First-principles data

Crystal & Space group & Theory & Heat of formation [eV/atom] \\
\hline
Pt2MoO4 & P2/c & r2SCAN & -1.30 \\
HfZr2TiPt4 & Pmm2 & r2SCAN & -1.13 \\
Ta4Nb2C5 & C2/m & r2SCAN & -0.71 \\
Li$_{2}$S$_{9}$Zr$_{7}$ & P-6m2, no. 187 & r2SCAN & -1.81 \\
CaIr$_{6}$Si$_{4}$ & P-6m2, no. 187 & r2SCAN & -0.81 \\
AsGe$_{2}$Mg$_{4}$Ni$_{6}$O$_{16}$ & Cm, no. 8 & r2SCAN & -1.83 \\
BaCuZn$_{12}$ & Fm-3c, no. 226 & r2SCAN & -0.23 \\
Al$_{4}$Cu$_{3}$Ga$_{4}$Ni & I-42m, no. 121 & r2SCAN & -0.23 \\
Al$_{2}$As$_{10}$Au$_{3}$GaLi$_{10}$Zn$_{4}$ & C2, no. 5 & HSE06 & -0.58 \\
Ca$_{4}$GeSe$_{5}$ & I4, no. 79 & r²SCAN+rVV10 & -1.88 \\
As$_{3}$In$_{3}$TeZn & Cm, no. 8 & r²SCAN+rVV10 & -0.38 \\
Nd4Cd15S21 & Cm & r2SCAN & -1.18 \\